First-principles data

| Crystal | Case | Method | Remark | Rhodium–hydrogen bond length in the adsorbate [Å] |
|---|---|---|---|---|
| RhH(PF3)4 on Rh(111) with 5.7 preadsorbed NH per nm² | cell cross-section 1.57 nm^2 | rev-vdW-DF2 | an adsorbed state may be short-lived | 1.85 |